Computed values

Task: estimate the r2SCAN meta-GGA result for trigonal Sn2Si5Ge in P3m1.
Answer: lattice constant a 4.057 Å, lattice constant c 13.38 Å, density 3.922 g/cm³, mean distance to the nearest neighbour 2.450 Å, shortest distance from Si to its first shell of neighbours 2.382 Å and longest distance from Si to its first shell of neighbours 2.600 Å

Q: What does PBE0 give for orthorhombic GaB3N2P2 in Imm2 (+1.6% (010) biaxial strain)?
A: The calculated smallest direct gap is 3.053 eV.

Task: estimate the DFT (PBEsol) result for rhombohedral SnSi7 in R3m (using the GeSi7 cell parameters).
Answer: calculated band gap 0.00 eV

Task: estimate the DFT-LDA result for monoclinic VCr2Te4 in C2/m (biaxially strained by -3% in the (001) plane, cell otherwise fixed).
Answer: density of states within about 0.2 eV of the Fermi level 0.608 states/eV per atom, spin polarisation near the Fermi level 35.59 % and largest spin moment on one atom 2.727 μB

Task: estimate the DFT-LDA result for monoclinic Co4GeSi3 in P2_1 (+2.4% uniaxial strain parallel to [010]).
Answer: density of states within about 0.4 eV of the Fermi level 0.572 states/eV per atom

Task: estimate the MACE-MPA-0 (machine-learned potential) result for MgS in P63mc (-1% uniaxial strain along [1-100]).
Answer: energy relative to the unstrained cell 0.392 meV/atom and uniaxial stress, positive in tension -0.537 GPa

Q: What does DFT (PBE) give for orthorhombic Al3Mo4Sc2C3 in Cmcm (+1.6% (001) biaxial strain)?
A: The density of states within about 0.4 eV of the Fermi level is 0.600 states/eV per atom, the energy relative to the unstrained cell is 5.752 meV/atom and the mean in-plane stress, positive in tension is 4.204 GPa.

Task: estimate the GFN1-xTB (tight binding) result for rhombohedral Sn5Ge6Si3 in R3m (-0.5% (0001) biaxial strain).
Answer: volume 26.5 Å³/atom